DFT results

At the DD-r2SCAN level, a native oxygen interstitial (Oᵢ) in MgO (Fm3̄m) (most stable configuration of each charge state) (remark: the supercell may bias an open shell's anisotropy; not checked against measurements) shows a biaxial strain coefficient of the defect formation energy ((001) plane, tensile positive), lowest value over all orientations, charge state +1, Fermi energy at the valence-band edge of -252 meV/%, a max. slope of formation energy vs. (001) biaxial tensile strain across orientational variants of the defect, q = +1, EF = VBM of -185 meV/%, a strain derivative of the defect formation energy for uniaxial stress along [110] (tensile strain positive), charge state +1, EF at the VBM, minimum over defect orientations of -137 meV/% and a maximum strain derivative of the defect formation energy over orientations, uniaxial tension along [110], charge state +1, Fermi level at the VBM of -68 meV/%.

According to DFT-HSE06, the vacancy-nitrogen pair (VAl–NO) in theta-Al₂O₃ (most stable configuration of each charge state) (remark: the supercell may bias an open shell's anisotropy; not checked against measurements) has a biaxial strain coefficient of the formation energy ((001) plane, tensile strain positive) in charge state +1, Fermi energy at the valence-band maximum of 96 meV/% and a strain derivative of the defect formation energy under uniaxial tension along [100], charge state +1, Fermi level at the VBM of 43 meV/%.

According to DFT-HSE06, a vacancy of O in monoclinic ZrO2 (P21/c) (in its lowest form at each charge) (remark: the supercell may bias an open shell's anisotropy; not checked against measurements) has a biaxial strain coefficient of the formation energy ((001) plane, tensile strain positive) in charge state +1, Fermi energy at the valence-band maximum of 49 meV/% and a strain derivative of the defect formation energy under uniaxial tension along [100], charge state +1, Fermi level at the VBM of 32 meV/%.

According to DFT-HSE06, a vacancy of O next to a vacancy of O in HfSiO4 (I41/amd) (in its lowest form at each charge) (remark: the supercell may bias an open shell's anisotropy; not checked against measurements) has a biaxial strain coefficient of the formation energy ((001) plane, tensile strain positive) in charge state +1, Fermi energy at the valence-band maximum of -9 meV/%, a strain derivative of the defect formation energy for uniaxial stress along [100] (tensile strain positive), charge state +1, EF at the VBM, minimum over defect orientations of -38 meV/% and a maximum strain derivative of the defect formation energy over orientations, uniaxial tension along [100], charge state +1, Fermi level at the VBM of 29 meV/%.

At the DFT-HSE06 level, W on Hf's site next to a vacancy of O in monoclinic HfO2 (P21/c) (in its lowest form at each charge) (remark: the supercell may bias an open shell's anisotropy; not checked against measurements) shows a biaxial strain coefficient of the formation energy ((001) plane, tensile strain positive) in charge state -1, Fermi energy at the valence-band maximum of 2 meV/% and a strain derivative of the defect formation energy under uniaxial tension along [100], charge state -1, Fermi level at the VBM of -56 meV/%.

At the DFT-r2SCAN level, a nitrogen dopant on an oxygen site (NO) in β-Ga₂O₃ (C2/m) (most stable configuration of each charge state) (remark: the supercell may bias an open shell's anisotropy; not checked against measurements) shows a dE_f/dε for biaxial strain in the (001) plane, tension positive, q = 0 of -65 meV/% and a dE_f/dε (uniaxial stress ∥ [100], tensile ε > 0, q = 0) of -18 meV/%.

According to DFT-HSE06, a native silicon interstitial (Siᵢ) in alpha-quartz SiO₂ (most stable configuration of each charge state) (remark: a doubtful state; the supercell may bias an open shell's anisotropy; depends on the cell's size; not checked against measurements) has a biaxial strain coefficient of the formation energy ((001) plane, tensile strain positive) in charge state +1, Fermi energy at the valence-band maximum of -129 meV/%, a strain derivative of the defect formation energy for uniaxial stress along [100] (tensile strain positive), charge state +1, EF at the VBM, minimum over defect orientations of -95 meV/% and a maximum strain derivative of the defect formation energy over orientations, uniaxial tension along [100], charge state +1, Fermi level at the VBM of -1 meV/%.

At the DFT-HSE06 level, an oxygen divacancy (VO–VO) in Si₂N₂O (Cmc2₁) (most stable configuration of each charge state) (remark: the supercell may bias an open shell's anisotropy; not checked against measurements) shows a biaxial strain coefficient of the formation energy ((001) plane, tensile strain positive) in charge state -1, Fermi energy at the valence-band maximum of 410 meV/% and a strain derivative of the defect formation energy under uniaxial tension along [100], charge state -1, Fermi level at the VBM of 299 meV/%.

According to DFT-HSE06, a chromium dopant on a silicon site (CrSi) in beta-Si₃N₄ (most stable configuration of each charge state) (remark: the supercell may bias an open shell's anisotropy; not checked against measurements) has a biaxial strain coefficient of the formation energy ((001) plane, tensile strain positive) in charge state -2, Fermi energy at the valence-band maximum of -253 meV/%, a strain derivative of the defect formation energy for uniaxial stress along [100] (tensile strain positive), charge state -2, EF at the VBM, minimum over defect orientations of -105 meV/% and a maximum strain derivative of the defect formation energy over orientations, uniaxial tension along [100], charge state -2, Fermi level at the VBM of -11 meV/%.

At the DFT-HSE06 level, the nitrogen-lithium pair (NO–LiZn) in ZnGaInO₄ (P2/m) (cation-ordered structure, lowest-energy configuration for each charge state) (remark: the supercell may bias an open shell's anisotropy; not checked against measurements) shows a biaxial strain coefficient of the formation energy ((001) plane, tensile strain positive) in charge state +3, Fermi energy at the valence-band maximum of -20 meV/% and a strain derivative of the defect formation energy under uniaxial tension along [100], charge state +3, Fermi level at the VBM of -51 meV/%.

At the DD-r2SCAN level, a cobalt dopant on an indium site (CoIn) in bixbyite In₂O₃ (most stable configuration of each charge state) (remark: the supercell may bias an open shell's anisotropy; not checked against measurements) shows a biaxial strain coefficient of the formation energy ((001) plane, tensile strain positive) in charge state +1, Fermi energy at the valence-band maximum of 133 meV/%, a strain derivative of the defect formation energy for uniaxial stress along [110] (tensile strain positive), charge state +1, EF at the VBM, minimum over defect orientations of 31 meV/% and a maximum strain derivative of the defect formation energy over orientations, uniaxial tension along [110], charge state +1, Fermi level at the VBM of 61 meV/%.

According to DFT-r2SCAN, Pt on Hf's site in HfZrO4 (Pc) (an ordered alloy, in its lowest form at each charge) (remark: the supercell may bias an open shell's anisotropy; not checked against measurements) has a biaxial strain coefficient of the formation energy ((001) plane, tensile strain positive) in charge state -1, Fermi energy at the valence-band maximum of 22 meV/% and a strain derivative of the defect formation energy under uniaxial tension along [100], charge state -1, Fermi level at the VBM of 7 meV/%.